Computed values

rhombohedral GeTe, under 6 GPa pressure; PBEsol; ΔV/V -9.724 %
Ba3Au2 in R-3, at 1 GPa; PBEsol; ΔV/V -3.852 %
In5AlP6 in P-4m2, at 3 GPa; PBEsol; ΔV/V -3.860 %
VTaC2 in P-6, at 15 GPa; PBEsol; ΔV/V -5.332 %
LuYAl2O6 in P4/mmm, under 8 GPa pressure; PBEsol; ΔV/V -3.355 %
FeCu3Co4Mn4Ni4 in I4mm, at 5 GPa; PBE; ΔV/V -2.682 %
CaPbTi2O6 in P4/mmm, under 2 GPa pressure; PBEsol; ΔV/V -1.022 %
Ta3SbO10 in P4mm, under 6 GPa pressure; PBEsol; ΔV/V -4.201 %
W5MoN6 in P-6m2, under 5 GPa pressure; PBE; ΔV/V -1.325 %
Ga3PAs2 in P3m1, under 2 GPa pressure; PBE; ΔV/V -2.806 %
SmHfSi in I4/mmm, under 2 GPa pressure; PBE; ΔV/V -2.881 %
NbZr3O8 in R-3m, under 7.5 GPa pressure; PBEsol; ΔV/V -2.687 %
tetragonal PbTiO3 in P4mm, under 7.5 GPa pressure; PBEsol; ΔV/V -6.746 %
TiTaO4 in P-4m2, under 4 GPa pressure; PBEsol; ΔV/V -2.016 %
WMoS4 in P-6m2, at 3 GPa; PBE+D3(BJ); ΔV/V -4.561 %
BaSnCO in P3m1, under 2 GPa pressure; PBEsol; ΔV/V -2.620 %